DFT results

tetragonal ZrHfS₄ (space group P4̄m2); r2SCAN meta-GGA; calculated energy gap: 1.1 eV
monoclinic PtPdTe₂Se₂ (space group Pm), uniaxial [010] strain of +2.4%, laterally clamped; DFT (PBE); calculated energy gap: 0.0 eV
NbN (space group P-62m); r2SCAN meta-GGA; electronic density of states near the Fermi level (within about 0.2 eV): 0.124 states/eV per atom
trigonal CuCo₂Ni (space group P3m1); DFT (PBEsol); atomic volume: 11 Å³/atom